MgRbSb(100) surface (P4/nmm), 7.3 Å film by DFT-HSE06 => electron affinity 2.63 eV
EuFCl(100) surface (P4/nmm), 8.0 Å film by DFT-r2SCAN => electron affinity 1.37 eV